DFT results

We ran RPBE//r²SCAN+rVV10 on the reaction O-Zr(NEtMe)3* + NH3 → O-Zr(NH2)(NEtMe)2* + HNEtMe (co-reactant's ligand exchange; following O-H* + Zr(NEtMe)4 → O-Zr(NEtMe)3* + HNEtMe; the grafted Zr is bonded to one O and one OH of the surface) on α-cristobalite SiO₂(101) with single silanols (one OH per surface Si) at 4.9 per nm² (1.63 nm² surface cell) (remark: r2SCAN+rVV10 missed its lab check on barriers; a lower path may exist; the path ends above the lowest product, and the step's own rise may be far lower) and found that its ΔE‡_overall, largest rise from any state to a subsequent one, desorption step included is 0.40 eV.
When hydrogen diffusion from below toward the W(100) surface (H coverage 1.2 nm⁻², lowest-energy subsurface site (depth ≤ 2.15 Å) → lowest-energy adsorption site) is calculated with BEEF-vdW on rescaled rev-vdW-DF2 geometries (remark: the same calculation in rev-vdW-DF2 missed its lab check), the ZPE-uncorrected overall barrier is 0.00 eV.
We ran RPBE on rescaled rev-vdW-DF2 geometries on Cl diffusion into the Si-terminated (112) surface of tetragonal MoSi₂ (Cl coverage 1.2 × 10¹⁴ cm⁻², on-surface → subsurface (to 2.15 Å depth), lowest-energy site for each) (remark: not checked against measurements; a lower route may have been missed; the saddle leads to a state with a displaced host atom) and found that its ZPE-uncorrected overall barrier is 8.72 eV.
When the reaction O-H* + Ru(EtCp)(dmpd) → O-Ru(EtCp)* + Hdmpd (first ligand exchange; dmpd = 2,4-dimethylpentadienyl) on hydroxylated m-HfO₂(-111) with 2.3 terminal and 2.3 bridging OH groups per nm² (1.31 nm² surface cell) is calculated with r²SCAN+rVV10 (remark: this method missed its lab check on barriers; the path ends above the lowest product, and the step's own rise may be far lower; the saddle may be that of another motion), the ΔE‡_overall, largest rise from any state to a subsequent one, desorption step included is 2.34 eV.